Within PBEsol, antipolar orthorhombic Pbca Hf$_{0.5}$Zr$_{0.5}$O$_2$ with a zinc cation fraction of 6.25% and a compensating oxygen-vacancy concentration of 3.12% of O sites (no applied stress, one SQS realization with cell contents Hf$_{15}$Zr$_{15}$Zn$_2$O$_{62}$) (remark: not checked against measurements) is found to have a short lattice constant of the pseudocubic cell of 4.999 Å, an intermediate-length cell edge in the pseudocubic setting of 5.078 Å and a largest pseudocubic lattice parameter of 5.218 Å.
the initially bare anatase TiO$_2$(101) surface at an adsorbed HCl coverage of 2.6 nm⁻² (A = 1.16 nm² per surface cell) was studied in r²SCAN+rVV10 (remark: from a provisional projection), where its mean ICOHP in the starting surface of the oxygen–titanium back bonds that remain intact, surface O subsequently bonded to 1 added H equals -5.92 eV and its final-state average ICOHP of the unbroken back bonds to Ti of surface O atoms having 1 added H neighbors equals -3.78 eV.
the reaction CH$_2$CC* + O* → CHCC* + OH* on the W(110) surface was studied in optB88-vdW//rev-vdW-DF2 (remark: not checked against measurements), where its reaction energy relative to isolated adsorbed species, without coadsorbate interactions equals 1.09 eV.
A suspended (0001)-oriented film, 1.49 nm in thickness, of elemental ruthenium (space group No. 194) (at 300 K, for charge transport in the [11$\bar{2}$0] direction in a slab of 7 atomic planes) was studied in PBEsol + non-self-consistent spin-orbit coupling on rescaled r²SCAN geometries (remark: not checked against measurements), where its Sharvin conductance per unit width with E$_F$ shifted by -0.2 eV equals 29.5 G₀/nm, its Sharvin conductance per unit width with E$_F$ shifted by -0.1 eV equals 31.2 G₀/nm, its Sharvin conductance per unit width with E$_F$ shifted by +0.1 eV equals 29.6 G₀/nm and its Sharvin conductance per unit width with E$_F$ shifted by +0.2 eV equals 29.7 G₀/nm.
A tungsten-on-hafnium substitution adjacent to a nitrogen-on-oxygen substitution in hafnium zirconate (space group No. 7) (polar orthorhombic phase, Hf and Zr in alternate (001) planes, charge +1, on the O site with 2 Hf at 2.04 to 2.13 Å and 1 Zr at 2.17 Å, atom: Hf with 6 O at 2.03 to 2.24 Å and 1 N at 2.30 Å, 2.3 Å from the defect) was studied in HSE06 ΔSCF on r²SCAN geometries (remark: such values missed their lab check, which had only other elements; the frozen core may make Hf's shifts 10 to 20% too large), where its Hf 4f core-level binding energy shift from the defect-free crystal equals 0.15 eV.
Within r2SCAN, an oxygen interstitial adjacent to an oxygen interstitial in low quartz (silicon(IV) oxide) (+1 charge state, C1 symmetry, close to C2) is found to have a bond length r(O–O) in the defect center of 1.164 Å and a net spin magnetic moment of 1 μ_B.
The etch step (*Si)(*SiH)2SiF + H2O(g) → (*Si)(*SiH)SiF(OH) + *SiH2 (H2O breaking the Si-Si chain bond) on H-Si(110) surface with each top Si atom singly terminated (1.25 nm² slab model) was studied in RPBE//r²SCAN+rVV10 (remark: not checked against measurements), where its reactant adsorption energy (negative if bound) equals 0.00 eV and its energy of reaction (infinitely separated reactants to product) equals 0.69 eV.
heavily nitrogen-doped germanium (Fd-3m, 3.12% of sites substituted, 1.4×10²¹ cm⁻³) (periodic charge-neutral doping, pristine r2SCAN lattice constants, SOC not included, using the L-valley conduction band edge) was studied in TASK on r²SCAN geometries (remark: not checked against measurements), where its E$_c$(Γ) − E$_{CBM}$ in the undoped host equals -0.077 eV and its Δ-valley energy at 0.81 Γ–X relative to the CBM (undoped) equals 0.439 eV.
A Xe atom (no bond to the surface) of reacted XeF2 (split into Xe (with no bond to the surface) and 2 × F (on Cu)) on bare Cu(111) (coverage 1.14 per nm²) was studied in r²SCAN ΔSCF on r²SCAN+rVV10 geometries (remark: its lab check passed, but had no case like this; other products may be lower), where its Xe 3d5/2 core-electron binding energy (CEBE) from E$_F$ on a scale anchored to one measured line equals 670.04 eV.
An O atom (bonded to 4 In; 3.38 Å from the defect) at an O vacancy holding one H (charge +1; as H on metal; the missing O was bonded to 4 In; nearest metals In at 2.0 Å, In at 2.3 Å, In at 2.6 Å, In at 2.7 Å and Ga at 3.4 Å) in amorphous oxide with a metal composition of In:Ga:Zn = 10:1:1 was studied in r2SCAN (remark: such values missed their lab check; a learned potential made the glass), where its oxygen-17 quadrupolar coupling C_Q equals 3.28 MHz and its EFG tensor asymmetry equals 0.73.
layered hexagonal AlN alloyed with Cr (16.7% of the cation sublattice), flat layers imposed (no applied stress, one SQS realization with cell contents Al$_{40}$Cr$_8$N$_{48}$) was studied in HSE06 on r²SCAN+rVV10 geometries (remark: not checked against measurements; an electronic state is unsure), where its ΔE relative to wurtzite equals 82.4 meV per formula unit.
A calcium-on-indium substitution in bixbyite diindium trioxide (charge 0, spin 1/2, on the In site with 6 O at a mean 2.18 Å, about C1 symmetry, nucleus: In with 6 O at 2.13 to 2.29 Å, 4.83 Å from the atom with the most spin) was studied in HSE06 (remark: a lower, rearranged state exists; the isotropic part lacks core polarization), where its ¹¹⁵In HFC tensor principal value closest to zero equals -44.2 MHz, its indium-115 hyperfine tensor eigenvalue with the second-largest absolute value equals -47.8 MHz and its largest-magnitude principal value of the ¹¹⁵In hyperfine tensor equals -48.0 MHz.
adsorbed CH$_3$C(CH)NCHCHNC(CH)CH$_3$ on Al/Ni-terminated NiAl(110) was studied in r²SCAN+rVV10//rev-vdW-DF2 (remark: the same calculation in rev-vdW-DF2 missed its lab check), where its ΔE$_f$ (vs. CH$_4$(g), NH$_3$(g), H$_2$(g)) equals 9.82 eV.
Within transition-state theory with Eckart tunneling on r²SCAN-D4//ωB97X-D3(BJ), the gas-phase silylation SiH2Cl2 + SiH2Cl2 → SiHCl2SiHCl2 + H2 (remark: not checked against measurements) is found to have a log10 of the high-pressure-limit rate constant (cm³ molecule⁻¹ s⁻¹) at 100 °C of -48.6, a log10 of the high-pressure-limit rate constant (cm³ molecule⁻¹ s⁻¹) at 200 °C of -41.5, a log10 of the high-pressure-limit rate constant (cm³ molecule⁻¹ s⁻¹) at 300 °C of -36.8 and a log10 of the high-pressure-limit rate constant (cm³ molecule⁻¹ s⁻¹) at 400 °C of -33.4.
Within r²SCAN+rVV10//rev-vdW-DF2, MoF adsorbed on Mo(110) with an N precoverage of 8.0 nm⁻² (lateral cell area: 1.12 nm²) (remark: the same calculation in rev-vdW-DF2 missed its lab check on clean surfaces) is found to have a ΔE$_f$ (vs. Mo(s), HF(g), H$_2$(g)) of -1.03 eV and a shift in adsorption energy vs. the clean surface (positive if weaker) of -0.62 eV.
splitting of chemisorbed AlH$_3$ into adsorbed AlH$_2$ and a hydrogen adatom on Al-terminated RuAl(100) was studied in rev-vdW-DF2 (remark: this method puts whole depositions too far uphill), where its reaction energy relative to isolated adsorbed species, without coadsorbate interactions equals 0.36 eV.
InP:Se (F-43m, N_Se = 7.3×10²⁰ cm⁻³, 3.7% of P sites) (without spin-orbit coupling, r2SCAN+rVV10 cell size and shape kept as before doping, periodically spaced neutral dopants) was studied in TASK on r²SCAN geometries (remark: the same calculation in HSE06 missed its lab check), where its calculated doping-induced band gap change between the host-like band edges equals -0.061 eV.
Within r2SCAN, Co on Si's site in 3C-SiC (space group F-43m) (in its lowest form at each charge) (remark: the spin is unsure; not checked against measurements) is found to have a lowest principal value of the defect elastic dipole, q = -1, Fermi energy at the valence-band maximum (expansion positive) of 4.0 eV, a middle principal elastic dipole moment at charge -1, Fermi level at VBM (sign convention: positive expands the crystal) of 4.0 eV and a P$_1$ in the -1 charge state for E$_F$ = E$_v$ (elastic dipole principal values ordered P$_1$ ≥ P$_2$ ≥ P$_3$, positive for dilatation of the crystal) of 6.3 eV.
Within RPBE//rev-vdW-DF2, the reaction CoCl* → Co* + Cl* on Co/Si-terminated CoSi(100) precovered with 15.4 Si per nm² (lateral cell area: 1.17 nm²) (remark: this method puts whole depositions too far uphill; the surface itself rearranges; the layer rearranges into a higher form than its reference, and a lower one may exist) is found to have a reaction energy relative to isolated adsorbed species, without coadsorbate interactions of -1.22 eV.
(Zn, W) co-doped anatase TiO$_2$ (1 Zn_Ti + 1 W_Ti in 8 f.u.) (stress-free, lowest-energy arrangement identified) was studied in PBEsol (remark: the same calculation in r2SCAN+rVV10 missed its lab check; these methods wrongly put other TiO2 phases below rutile), where its relative energy (rutile = 0) equals -55.1 meV per formula unit.
Within LAK on r²SCAN geometries, an In atom (neighbours O at 2.02, 2.08, 2.13, 2.25 and 2.30 Å; nearest metal Zn at 2.98 Å; 5.04 Å from the defect) at an O vacancy (charge +1; the missing O was bonded to 1 In, 1 Ga and 1 Zn; nearest metals Ga at 1.9 Å, Zn at 2.3 Å, In at 2.5 Å, Zn at 3.2 Å and In at 3.4 Å) in amorphous InGaZnO4 (remark: not checked against measurements; a learned potential made the glass; it may ionize in a larger cell; the isotropic part lacks core polarization; this form is never the stable one in HSE06) is found to have a ¹¹⁵In hyperfine tensor average (A$_{xx}$ + A$_{yy}$ + A$_{zz}$)/3 of 234 MHz, a ¹¹⁵In hyperfine interaction along the principal axis of weakest coupling of 229 MHz, a ¹¹⁵In hyperfine interaction along the principal axis of second-strongest coupling of 229 MHz and a largest-magnitude principal value of the ¹¹⁵In hyperfine tensor of 243 MHz.
Within RPBE//r²SCAN+rVV10, the etch step *AlH2 + *H → AlH3(g) (the Al is an adatom, and takes H from the terrace) on (111) surface of aluminum carrying 0.9 H per nm² on the terrace (A = 1.10 nm² per surface cell) (remark: not checked against measurements) is found to have a ΔE$_{rxn}$ including desorption of the products of 0.39 eV, a reaction energy excluding product desorption of -0.55 eV and a ΔE$_{des}$ of the gaseous product of 0.93 eV.
A suspended (111)-oriented film, 1.8 nm in thickness, of rhodium aluminide (space group No. 221) (21 atomic layers thick, Al-terminated top and bottom, current in the [1$\bar{2}$1] direction at 300 K) was studied in r2SCAN (remark: not checked against measurements), where its Sharvin conductance per unit width with E$_F$ shifted by -0.2 eV equals 10.1 G₀/nm, its Sharvin conductance per unit width with E$_F$ shifted by -0.1 eV equals 10.3 G₀/nm, its Sharvin conductance per unit width with E$_F$ shifted by +0.1 eV equals 10.2 G₀/nm and its Sharvin conductance per unit width with E$_F$ shifted by +0.2 eV equals 9.12 G₀/nm.
Within a collision-limit estimate on ωB97M-V//PBE0-D3(BJ), the gas-phase reaction TaF4(OH) → TaF4 + OH (remark: not checked against measurements) is found to have a log10 of the upper-bound first-order rate constant (s⁻¹) in the high-pressure limit at 200 °C of -34.8, a log10 of the upper-bound first-order rate constant (s⁻¹) in the high-pressure limit at 300 °C of -25.7 and a log10 of the upper-bound first-order rate constant (s⁻¹) in the high-pressure limit at 400 °C of -19.2.